First-principles data

| compound | symmetry | case | functional | remark | near-Fermi-level density of states (DOS, window half-width ≈ 0.2 eV) [states/eV per atom] |
|---|---|---|---|---|---|
| CaRh3Ge2 | P6/mmm | -2% uniaxial deformation along [0001] | HSE06 | doubtful: differences from other cells or methods may come from unequal k-meshes, smearings or other settings | 0.272 |